Li2PtCl4 [P4/mmm, #123] | r2SCAN | electron density of states mass 1.1 m_e | effective density of conduction states at 300 K 2.7e+19 per cm³ | distance to the next conduction band 4.36 eV | hole mass 0.98 m_e | hole density of states mass 3.3 m_e | effective density of valence states at 300 K 1.5e+20 per cm³
Li3Sc(BO3)2 [P21/c] | r2SCAN | electron density of states mass 2.7 m_e | effective density of conduction states at 300 K 1.1e+20 per cm³ | distance to the next conduction band 0.14 eV | hole mass 3.8 m_e | hole density of states mass 4.6 m_e | effective density of valence states at 300 K 2.5e+20 per cm³